Calculated properties

According to rev-vdW-DF2, the band of the O-H stretch of hydrogen-bonded OH bonded to two Hf (the lower in wavenumber of 2 such; one mode per cell) at the reacting site after the step N-H* + MoO2Cl2 → N-MoO2Cl* + HCl on aminated monoclinic HfO₂(001) bearing 3.8 μ-NH₂ and 3.8 μ-OH per nm² (1.1 nm² cell) (remark: the product may have lower forms) has a mean length of the stretching bonds of 1.026 Å.
According to rev-vdW-DF2, the band of the C-H stretch of CH3 bonded to two Ru (the higher in wavenumber of 2 such; one mode per cell) at the reacting site after the step AlMe3 → AlMe2* + Me* on bare ruthenium (0001) substrate (1.0 nm² cell) (remark: the product may have lower forms) has a mean length of the stretching bonds of 1.106 Å.
According to PBEsol, the band of the Si-N stretch of NH2 bonded to Si (2 modes per cell) at the reacting site before the step N-HfCl(NH2)2* + NH3 → N-Hf(NH2)3* + HCl (earlier: HfCl4 binds at N-H and loses Cl as HCl, then NH3 replaces the grafted group's Cl with NH2, releasing HCl (twice)) on (0001)-oriented β-Si₃N₄ with 6.0 NH₂ and 6.0 NH surface species per nm² (1.5 nm² cell) has a mean length of the stretching bonds of 1.737 Å.
According to r2SCAN+rVV10, the band of the N-H stretch of weakly hydrogen-bonded NH bonded to three Ga (one mode per cell) at the reacting site after the step N-H* + HfCl4 → N-HfCl3* + HCl on GaN(101̄0) with all Ga on-top sites singly occupied by NH₂ and all N on-top sites by H (1.0 nm² cell) (remark: the product may have lower forms) has a mean length of the stretching bonds of 1.025 Å, a Cartesian force constant between the bond's two atoms (along the bond) of 37.7 eV/Å² and a hydrogen-bond length from H to Cl of 2.44 Å.